Calculated properties

formula & symmetry & case & theory & remark & result \\
\hline
LiTaO3 & R3c & LiNbO3-type structure, in biaxial tension in (0001), equal strains in the plane, free along its normal & RPBE & the structure may change to another form before the highest stress; past the first instability in r2SCAN & average in-plane true stress at 9% biaxial strain 8.23 GPa; average in-plane true stress at 9.5% biaxial strain 8.37 GPa; average in-plane true stress at 10% biaxial strain 8.85 GPa; average in-plane true stress at 10.2% biaxial strain 9.38 GPa; average in-plane true stress at 10.5% biaxial strain 9.90 GPa; average in-plane true stress at 11% biaxial strain 11.0 GPa \\
ZrN & Fm-3m & in biaxial tension in (110), equal strains in the plane, free along its normal & GGA-PBEsol & past the first instability in r2SCAN & average in-plane true stress at 22% biaxial strain 51.8 GPa; average in-plane true stress at 24% biaxial strain 52.1 GPa; average in-plane true stress at 26% biaxial strain 51.9 GPa; average in-plane true stress at 28% biaxial strain 50.9 GPa \\
TiN & Fm-3m & biaxial tension, ε$_{xx}$ = ε$_{yy}$, σ$_{zz}$ = 0, z ⊥ (110) & r²SCAN & run without spin, though a magnetic state lies lower at the highest stress; past the first instability in r2SCAN & average in-plane true stress at 8% biaxial strain 37.4 GPa \\
ScAl$_3$ & Pm-3m & L1₂, equal biaxial tensile strain within (111), zero stress normal to the plane & RPBE & past the first instability in r2SCAN & average in-plane true stress at 12% biaxial strain 11.2 GPa; average in-plane true stress at 14% biaxial strain 11.7 GPa; average in-plane true stress at 16% biaxial strain 12.0 GPa; average in-plane true stress at 18% biaxial strain 12.2 GPa; average in-plane true stress at 20% biaxial strain 12.4 GPa; average in-plane true stress at 22% biaxial strain 12.4 GPa \\